At the LAK ΔSCF on r²SCAN geometries level, an O atom (neighbours Ga at 1.84 Å (which has 4 O), Ga at 1.86 Å (4 O), Ga at 1.89 Å (5 O)) in amorphous Ga-Zn oxide (Ga:Zn = 2:1) (defect-free, quenched sample 3) (remark: not checked against measurements; a learned potential made the glass) shows an O 1s core-level shift (CLS) from the mean O binding energy in the pristine film of 0.43 eV. At the r²SCAN ΔSCF level, Be on Ga's site next to O on N's site in wurtzite GaN (P63mc) (charge 0, atom: O with 3 Ga at 1.95 Å and 1 Be at 2.34 Å, part of the defect) (remark: such values missed their lab check) shows an O 1s XPS chemical shift vs. O on the N site (q = +1) of -0.95 eV, an initial-state component of the O 1s XPS chemical shift, referenced to oxygen substituting for nitrogen in the +1 charge state of -1.07 eV and an O 1s XPS shift due to final-state effects (referenced to oxygen substituting for nitrogen in the +1 charge state) of 0.12 eV.